Calculated properties

With PBE+D3, we obtain for CeNi2Al3 (P6/mmm) a Ce spin moment of 0.00 μB.